With r2SCAN, we obtain for BiCuZrS4 in Imma an electric field gradient Vzz at Bi of 8.51 ×10²¹ V/m², an asymmetry parameter of the electric field gradient at Bi of 0.92, an absolute value of the nuclear quadrupole coupling constant of bismuth of 86.9 MHz, a max. NQR freq. (Bi) of 13.4 MHz, an electric field gradient Vzz at Cu of 1.19 ×10²¹ V/m² and an asymmetry parameter of the electric field gradient at Cu of 0.50.
Calculations on Al4Zn2Sr3 in P-6m2 with r2SCAN yield an avg. Bader charge (Sr) of 1.34 e, an avg. Bader charge (Zn) of -0.85 e and an avg. Bader charge (Al) of -0.58 e.
With r2SCAN, we obtain for Sc4AuC2Bi in P-6m2 a bare conduction-electron plasma energy Ep of 3.86 eV, a minimum Drude plasma frequency over polarization directions of 1.05 eV, an energy of the lowest-lying plasmon of 12.93 eV, a solar absorptance αs (opaque) of 49 %, a luminous transmittance of a 10 nm thick film of 28 % and a width of the photon-energy range with hyperbolic dispersion of 0.02 eV.
With r2SCAN+rVV10, we obtain for FrBrCl in I4/mmm an average electron effective mass of 1.90 mₑ.
Calculations on AlHfSc6 in P4/mmm with r2SCAN yield an electron population outside the atomic regions per formula unit of 0.48.
Calculations on BaSrZn2F8 in I-4 with r2SCAN yield an in-plane (ab) hole effective mass of 7.7 mₑ and a c-axis hole mass mh,c of 4.0 mₑ.
With r2SCAN, we obtain for Fe8NbTa3 in R3m an avg. Bader charge (Ta) of 0.81 e, an avg. Bader charge (Nb) of 0.85 e and an avg. Bader charge (Fe) of -0.41 e.
With r2SCAN+rVV10 shifted to the HSE06 gap, we obtain for Cs3Ba2UTe6 in C2/m a b-axis refractive index at 589 nm of 2.49, an index of refraction at 589 nm for light polarized 29° from the c-axis of 2.50 and a real part of the refractive index at 589 nm with the electric field 11° off the a axis of 2.78.